DFT results

PtFe (R-3m), (10-10) surface, 4.7 Å film
functional: PBE
surface energy per unit area: 1.80 J m-2

CdSnPBi (R3m, #160), (11-20) facet, 6.7 Å film
functional: PET-MAD-S 1.6 (machine-learned potential)
surface energy per unit area: 0.51 J m-2